Simulation summary

PET-MAD-S 1.6+D3(BJ) (machine-learned potential) gives a 2D sheet of monoclinic N$_{2}$S$_{3}$Cl$_{2}$ in P2$_{1}$ (1-layer-thick film) a cleavage energy of 0.33 J/m².
HSE06+D3 predicts that a sheet of Hf2SnS6 in P-31m (2 layers) has a cleavage energy of 0.23 J/m².
PET-MAD-S 1.6+D3(BJ) (machine-learned potential) predicts that a 2D sheet of monoclinic RhBr$_{3}$ in C2/m (3L) has a cleavage energy of 0.27 J/m².
r²SCAN+rVV10 predicts that a 2D sheet of rhombohedral GeTiSe$_{3}$ in R$\bar{3}$ (2L) (remark: doubtful: the cells may differ in a second way, such as a distortion that only some of them made, so their differences needn't come from the stated change) has a cleavage energy of 0.21 J/m².